According to r2SCAN+rVV10, orthorhombic BrLaO<sub>7</sub>Pb<sub>6</sub> [No. 63] has a G of 17.0 GPa, an elastic modulus of 43.0 GPa, a Poisson's ratio of 0.27, a density ρ of 8.37 g cm⁻³, a B of 27.8 GPa and a universal anisotropy index A^U of 1.2.

At the r2SCAN level, hexagonal PdRu<sub>2</sub>Sc<sub>3</sub>Sn<sub>3</sub> [No. 189] shows a G of 51.6 GPa, an elastic modulus of 136 GPa, a Poisson's ratio of 0.32, a density ρ of 7.84 g cm⁻³, a B of 124 GPa and a universal anisotropy index A^U of 0.28.